DFT results

β-Si3N4(0001) with 6.0 Cl and 6.0 NH per nm², surface N atom (bonded to 3 Si; 1.7 Å below the surface's top heavy atom; one of 3 alike) by r²SCAN+rVV10 → r(N-Si) 1.71 Å